Simulation summary

With MS-PBEl, we obtain for HfZrAg (I4mm, #107) a density of states within about 0.2 eV of the Fermi level of 0.448 states/eV per atom and a mean Fermi velocity of 4.476 10⁵ m/s.
With r²SCAN, we obtain for Ag₂Cu₃In₅ (P3m1, #156) (fixed Ni₂Cu₃In₅ cell) a calculated band gap of 0.00 eV.